First-principles data

Within PBEsol, rhombohedral CdO$_{4}$U (remark: doubtful) is found to have an average electron effective mass of 3.70 m_0.
Within GAM, CrMo$_{4}$Si$_{3}$ (space group I4/mcm) (under biaxial strain of -0.5% in the (100) plane) is found to have a N(E) within ~0.4 eV of E$_{F}$ of 0.720 states/eV per atom.
Within HSE06+D3, GaNaSe$_{2}$ (space group Ibam) is found to have an average electron effective mass of 0.33 m_0.
Hf2Pt6C (space group Fm-3m) (on the lattice of Hf2Rh6C) was studied in PET-OMat-S (machine-learned potential), where its C11 equals 447.1 GPa, its C12 equals 272.2 GPa and its C44 equals -69.95 GPa.